DFT results

formula & theory & result \\
\hline
Pm3̄m ScAl₃(111) on top of Pm3̄m TiTc(111) & r2SCAN+rVV10 & work of separation 3.81 J m⁻²; shortest interatomic distance across the interface 2.42 Å; V_CPD 0.0810 eV \\
I4̄2d ZnGeP₂(110) on top of Fd3̄m Si(110) & r2SCAN+rVV10 & work of separation 2.76 J m⁻²; shortest interatomic distance across the interface 2.26 Å; interface dipole -0.0672 eV \\